First-principles data

Crystal  Space group  Theory  ε(0)
orthorhombic Y2ZnGa2O7  Pnnm, no. 58  r2SCAN  13.1